amorphous InGaZnO4 of low density (4.75 g/cm³), Zn atom (bonded to 3 O; to 4 O without the defect; 1.83 Å from the defect) at an O vacancy (charge 0; the missing O was bonded to 1 In, 1 Ga and 1 Zn; nearest metals In at 1.6 Å, Ga at 1.7 Å, Zn at 1.8 Å, In at 3.7 Å and Zn at 4.0 Å) by r²SCAN (remark: not checked against measurements; a learned potential made the glass; with the core hole its sign may differ) => initial-state zinc 1s core-electron binding energy minus its mean value in the film without defects 0.69 eV, change in the atom's initial-state Zn 1s binding energy on introducing the defect 0.85 eV